DFT results

1. OH on the α-cristobalite SiO2(101) facet with 4.9 NH2 moieties per nm², associative (non-dissociative) adsorption at 0.61 nm⁻²: r2SCAN+rVV10 (remark: the surface is metastable, as it has a lower form; at best metastable, as a reacted form is lower in r2SCAN+rVV10) q_ads (Bader, net) -0.82 e, ΔE_vac on adsorption 0.01 eV, size of the Hirshfeld-partitioned spin moment on the adsorbed species 0.03 μB
2. diffusion of the O self-interstitial along the (100) twin boundary in monoclinic HfO2, charge state q = -2: PBEsol (remark: the same calculation in r2SCAN missed its lab check; no finite-size charge correction) [010] migration barrier 0.61 eV, [001] migration barrier 0.20 eV, minimum migration barrier over directions, relative to the bulk value -0.02 eV